First-principles data

With MEAM (force field), we obtain for rhombohedral CoPd (R-3m, no. 166) a relative energy E_rel (reference: P-6m2 structure) of -5.01 meV/atom.

Calculations on cubic aluminium nitride (F-43m, no. 216) with r2SCAN+rVV10 yield a relative energy E_rel (reference: P-6m2 structure) of -485.8 meV/atom.

With MEAM (force field), we obtain for L10 NiFe (initial structure: P4/mmm) a relative energy E_rel (reference: P-6m2 structure) of -53.16 meV/atom.

Calculations on rhombohedral TiTa (R-3m, no. 166) with PET-OMAD-S (machine-learned potential) yield a relative energy E_rel (reference: P-6m2 structure) of 21.81 meV/atom.

With DFT (PBE), we obtain for B2 TiCu (Pm-3m) (remark: doubtful: it includes the strain energy of another functional's geometry) a relative energy E_rel (reference: P-6m2 structure) of -165.6 meV/atom.

With DFT (r2SCAN), we obtain for tetragonal InAlN2 (P-4m2, no. 115) a relative energy E_rel (reference: P-6m2 structure) of -318.4 meV/atom.

Calculations on hexagonal YAgO2 (P63/mmc, no. 194) with DFT (PBE) yield a relative energy E_rel (reference: P-6m2 structure) of -367.6 meV/atom.

Calculations on orthorhombic InGaN2 (Pna21, no. 33) with PBEsol+D3(BJ) (remark: doubtful: it includes the strain energy of another functional's geometry) yield a relative energy E_rel (reference: P-6m2 structure) of -257.9 meV/atom.

With rSCAN, we obtain for RhCo (Pm-3m) (remark: doubtful: it includes the strain energy of another functional's geometry) a relative energy E_rel (reference: P-6m2 structure) of -9.03 meV/atom.

With optB88-vdW, we obtain for beta-gallium monosulfide (P63/mmc, no. 194) (initial structure: P63/mmc) a relative energy E_rel (reference: P-6m2 structure) of 2.25 meV/atom.

Calculations on L10 AuCu with MS2 (remark: doubtful: it includes the strain energy of another functional's geometry) yield a relative energy E_rel (reference: P-6m2 structure) of -101.1 meV/atom.

With rSCAN, we obtain for cubic niobium(II) sulfide (F-43m, no. 216) (remark: doubtful: it includes the strain energy of another functional's geometry) a relative energy E_rel (reference: P-6m2 structure) of 645.6 meV/atom.

Calculations on cubic BeAl (Pm-3m, no. 221) with DFT (PBE) (remark: doubtful: it includes the strain energy of another functional's geometry) yield a relative energy E_rel (reference: P-6m2 structure) of -27.99 meV/atom.

With DFT (LDA), we obtain for hexagonal boron nitride (P-6m2, no. 187) (atoms initially in the WC-type arrangement) (remark: doubtful: it includes the strain energy of another functional's geometry) a relative energy E_rel (reference: P-6m2 structure) of 2491 meV/atom.

With rigid-ion Morse (force field), we obtain for rhombohedral MgZnO2 (R-3m, no. 166) a relative energy E_rel (reference: P-6m2 structure) of -69.59 meV/atom.

With PBE+D3(BJ), we obtain for δ-GaSe (P63mc) a relative energy E_rel (reference: P-6m2 structure) of 0.33 meV/atom.

With WC, we obtain for cubic TiV (Pm-3m, no. 221) (remark: doubtful: it includes the strain energy of another functional's geometry) a relative energy E_rel (reference: P-6m2 structure) of -87.16 meV/atom.

Calculations on tetragonal ScAlN2 (I-42d, no. 122) with DFT (PBEsol) yield a relative energy E_rel (reference: P-6m2 structure) of 1.17 meV/atom.

With PET-OMAD-S (machine-learned potential), we obtain for cubic YNb (Pm-3m, no. 221) a relative energy E_rel (reference: P-6m2 structure) of 73.60 meV/atom.